Hf3Ti2In (space group Cmmm); PBEsol; bulk modulus 111 GPa
MgAu4Zn2Al (space group R-3m); PET-OMat-S (machine-learned potential) (remark: without LO-TO splitting); highest optical phonon frequency at Γ 253 1/cm
Sc6Si2Te3Se (space group P-1), Te_Sc^{0} (next to 1 Se, 2 Si and 3 Te), 36-atom supercell, referenced to the pure elements; r²SCAN; formation enthalpy 3.0 eV
zirconium germanate (ZrGeO4) (space group C2/c), Pb_Zr, site fraction 1/4; revM11; calculated largest E_g near the Fermi energy 8.714 eV; calculated energy of the lowest unoccupied state relative to the highest occupied state 8.714 eV